DFT results

Crystal & Symmetry & System & Method & Remark & Result \\
\hline
transition state of the gas-phase silylation IrCp(CO)2 + SiH4 → Ir(SiH3)(CO)2 + CpH & - & singlet pathway, elementary step 1 of 2 & ωB97X-D3(BJ) & - & distance between the H and C atoms that become bonded in the reaction 2.69 Å; Mayer bond order for the hydrogen–carbon bond established in the course of the reaction 0.00 \\
gas-phase negative ion formation via e⁻ + SOBr → SO⁻ + Br & - & - & ωB97M-V//ωB97X-D3(BJ) & not checked against measurements & thermodynamic threshold (T = 0 K) 0.61 eV \\
Si–O bond cleavage in Si(OSiH$_{3}$)$_{3}$-OSiH$_{3}$ (a cluster model of SiO$_{2}$) by H$_{3}$PO$_{4}$ in aqueous solution & - & plus 3 explicit H2O, etchant conc. 1 M, proceeding associatively & PBE0-D3(BJ)/SMD//B3LYP-D4 & this method missed its lab check; the change with temperature is unreliable & log10 of the Eyring rate constant per bond (s⁻¹) at 80 °C and 1 M etchant -0.6; log10 of the Eyring rate constant per bond (s⁻¹) at 160 °C and 1 M etchant -0.3 \\
Pd2Si & P-62m & randomly placed Pd vacancies, 12.2 per 100 lattice sites, or 18% of the Pd sites & r2SCAN on PBEsol geometries & a cell changed shape, which a film might not allow & density of states at the Fermi level 0.22 states/(eV atom) \\
Ge dangling bond back-bonded to three Ge atoms near the GeO$_{2}$/Ge(001) interface & - & Ge side of interface 2, d = 1.4 Å & DFT-HSE06 & one site in one model; this method failed its lab check on Si and SiC & effective electron correlation energy, U_eff, of the defect in charge state 0 0.43 eV \\
quartz (silicon dioxide) & P3$_{2}$21 & substitutional Se on the O site (SeO), charge +1, spin 1/2, about C1 symmetry, nucleus: O with 2 Si at 1.60 to 1.63 Å, 2.96 Å from the atom with the most spin & r2SCAN on HSE06 geometries & - & ¹⁷O nuclear quadrupole coupling e²Qq/h -4.77 MHz; integrated spin magnetization in the atom's Voronoi volume 0.029 electrons \\
unsupported 4-cation-layer (101) slab cleaved from ferroelectric o-Hf$_{0.5}$Zr$_{0.5}$O$_{2}$ (Pca21) & - & P ∥ c, alternating Hf/Zr planes, unpassivated & r2SCAN+rVV10 & this method missed its lab check & interlayer relaxation between cation layers 1 and 2 relative to the bulk (numbered from the positive polar surface) -27.2 %; interlayer relaxation between cation layers 2 and 3 relative to the bulk (numbered from the positive polar surface) 17.1 %; interlayer relaxation between cation layers 3 and 4 relative to the bulk (numbered from the positive polar surface) -16.1 % \\
scandium trialuminide & Pm$\bar{3}$m & Ti diffusing by the vacancy mechanism, on the Al sublattice, in a pair with one Al vacancy & DFT-r2SCAN & - & Bader charge on Ti at the saddle point 0.69 e; local magnetic moment on Ti in the transition state 1.30 μ_B; saddle-point relaxation volume 8.8 Å³; shortest Ti-Al interatomic distance at the saddle point 2.85 Å; shortest Ti-Sc interatomic distance at the saddle point 2.89 Å \\
amorphous indium-zinc oxide (1:5 In:Zn) & - & Zn atom (bonded to 4 O; 3.96 Å from the defect) at an O vacancy holding two H (charge +2; as one H on metal and a hydroxyl; the missing O was bonded to 1 In and 3 Zn; nearest metals Zn at 1.9 Å, Zn at 2.2 Å, In at 2.3 Å, Zn at 2.8 Å and Zn at 3.1 Å) & DFT-r2SCAN & such values missed their lab check; a learned potential made the glass & ⁶⁷Zn C_Q 23.4 MHz; asymmetry parameter of the nuclear quadrupole interaction 0.19 \\
short-circuited SrRuO$_{3}$/BaTiO$_{3}$/SrRuO$_{3}$ (001) capacitor with a tetragonal P4mm film and RuO$_{2}$-terminated electrodes & - & film: 17 cation layers, termination: BaO, biaxial strain: -2%, electrodes: SrRuO$_{3}$ (cubic perovskite) strained to the film, model: abrupt single-domain, layer order: interface to interface in the direction of P & r2SCAN+rVV10 & not checked against measurements & average cation charge from Bader analysis in cation layer 7 1.56 e; average cation charge from Bader analysis in cation layer 8 2.29 e; average cation charge from Bader analysis in cation layer 9 1.56 e; average cation charge from Bader analysis in cation layer 10 2.29 e; average cation charge from Bader analysis in cation layer 11 1.56 e; average cation charge from Bader analysis in cation layer 12 2.29 e \\
reaction CH$_{2}$NC* → CH$_{2}$* + CN* on Ru/Si-terminated CsCl-type RuSi(110) & - & - & rev-vdW-DF2 & not checked against measurements & Δ$_{r}$E for separately adsorbed species 0.35 eV \\
Ir(111) with 8.8 O per nm² on its terrace & - & etch step *IrO + *O → IrO2(g) (the Ir is an adatom, and takes O from the terrace), 1.02 nm² cell & rev-vdW-DF2//r2SCAN+rVV10 & not checked against measurements; a structure isn't fully relaxed & reaction energy to the adsorbed products, before desorption -1.02 eV \\
β-PbF2(111) & - & reaction Pb* + F* + Hhfac(g) → Pb(hfac)* + HF(g) at a top Pb atom (originally bonded to 7 F), 1.35 nm² cell & HSE06-D3(BJ)//r2SCAN+rVV10 & not checked against measurements & ΔE$_{uptake}$ of the ligand -0.32 eV \\
a free-standing (100) film of 6 cation layers cut from θ (C2/m) Al2O3 & - & indexed on a 11.8 × 2.9 × 5.6 Å cell, in-plane lattice relaxed, with areas as cut, bare & r2SCAN+rVV10 & not checked against measurements & eff. coordination no., cation layer 1 from the surface, avg. of both faces 4.5; eff. coordination no., cation layer 2 from the surface, avg. of both faces 4.9; eff. coordination no., cation layer 3 from the surface, avg. of both faces 4.9 \\
dissociative electron attachment to gas-phase NbH$_{4}$ yielding H⁻ and NbH$_{3}$ & - & - & ωB97M-V//ωB97X-D3(BJ) & not checked against measurements; a structure keeps a stray imaginary mode & thermodynamic threshold (T = 0 K) 1.97 eV \\
m-zirconium oxide & - & substitutional Ir on the Zr site (IrZr), energetically preferred configuration in each charge state & DFT-HSE06 & not checked against measurements & relaxation volume in charge state 0 -1.9 Å³ \\